First-principles data

## reduced-density amorphous InGaZnO4 (ρ = 5.53 g cm⁻³), Ga atom (neighbours O at 1.80, 1.82 and 1.84 Å; H at 1.63 Å; nearest metal Zn at 2.93 Å; 1.58 Å from the defect) at an O vacancy holding one H (charge -1; as H on metal; the missing O was bonded to 1 In and 2 Ga; nearest metals Ga at 1.6 Å, In at 2.1 Å, Ga at 2.5 Å, Zn at 3.4 Å and In at 3.5 Å)
HSE06 ΔSCF on r²SCAN geometries results
remark: not checked against measurements; a learned potential made the glass; metals trap two of the electrons, and in HSE06 such forms are almost never as stable as charge +1; includes a lasting rearrangement of the glass; without the cell's charged background, about 0.2 eV higher per unit of positive charge
core-level Ga 2p binding-energy shift (relative to its element's mean in the defect-free film): -0.44 eV